Simulation summary

According to vdW-DF2, Hf(OEt)4 adsorbed on TiN(111), with a full layer of O in the places of the next N (non-dissociative adsorption, θ = 0.68 nm⁻²) (remark: an idealized termination; at best metastable, as a reacted form is lower in r2SCAN+rVV10; a bond of the surface opens) has a shortest O_ads–Ti_surf bond distance of 1.98 Å.